Calculated properties

| compound | space group | case | method | remark | result |
|---|---|---|---|---|---|
| HfO2 | - | recoiling Hf atom, monoclinic baddeleyite structure, axes a < b < c, β = 99°, bonded to 7 O, 192-atom cell at 0 K, kicked about 3° off the line of one of its bonds, away from that neighbour, 16° from pointing at a bonded neighbour, 68° from the c axis, on a line that passes 0.6 Å from the O atom 2.1 Å ahead, one trajectory after a recoil of 61.6 eV | HSE06 on r2SCAN geometries | not checked against measurements | maximum potential energy along the trajectory relative to the perfect crystal 42.71 eV |
| boron nitride (BN) | - | B PKA, h-BN structure, bonded to 3 N, 192-atom cell, 0 K, r2SCAN+rVV10 lattice parameters, PKA direction [-0.54 -0.46 1 0.4] in four-index notation, 43° off-bond, 0.8 Å impact parameter on the B atom 5.0 Å ahead, individual trajectory, recoil energy 32.6 eV | DFT (r2SCAN) | not checked against measurements | maximum potential energy along the trajectory relative to the perfect crystal 26.41 eV |
| GaP | F-43m | recoiling P atom, bonded to 4 Ga, 144-atom cell at 0 K, kicked along [1 0.08 0.09], 55° from pointing at a bonded neighbour, on a line that passes 1.4 Å from the Ga atom 4.3 Å ahead, one trajectory after a recoil of 15.7 eV | RPBE on r2SCAN geometries | not checked against measurements | maximum potential energy along the trajectory relative to the perfect crystal 12.14 eV |
| tungsten(IV) selenide (WSe2) | - | Se PKA, 2H polytype (3 W neighbours), 150-atom box at 0 K on the r2SCAN+rVV10 lattice, knock-on velocity parallel to [-0.18 -0.82 1 0.12], 50° from head-on at a bonded neighbour, clearing the W atom 4.1 Å ahead by 0.8 Å, single 51.4 eV knock-on run | r2SCAN molecular dynamics | - | ΔE_pot at 695.27 fs (relative to the pristine crystal) 27.58 eV; ΔE_pot at 1040.04 fs (relative to the pristine crystal) 21.53 eV; ΔE_pot at 1558.69 fs (relative to the pristine crystal) 16.72 eV |
| WS2 | - | recoiling S atom, 2H polytype, bonded to 3 W, 150-atom cell at 0 K, at r2SCAN+rVV10's lattice, kicked along [0.7 0.3 -1 0.48], 31° from pointing at a bonded neighbour, on a line that passes 0.8 Å from the S atom 4.4 Å ahead, one trajectory after a recoil of 56.3 eV | r2SCAN molecular dynamics | - | ΔE_pot at 3.71 fs (relative to the pristine crystal) 5.58 eV; ΔE_pot at 5.7 fs (relative to the pristine crystal) 14.59 eV; ΔE_pot at 7.94 fs (relative to the pristine crystal) 23.77 eV; ΔE_pot at 12.21 fs (relative to the pristine crystal) 22.12 eV; ΔE_pot at 17.41 fs (relative to the pristine crystal) 17.70 eV; ΔE_pot at 26.64 fs (relative to the pristine crystal) 24.79 eV |
| aluminum trifluoride (AlF3) | - | F PKA, α-AlF3 structure, struck atom bonded to 2 Al, 176-atom cell, T = 0 K, recoil about 3° off [11-20] and 39° off the nearest bond vector, passing 0.2 Å from the F atom 4.8 Å ahead, one 22.6 eV recoil run | DFT (r2SCAN) | not checked against measurements | maximum potential energy along the trajectory relative to the perfect crystal 17.91 eV |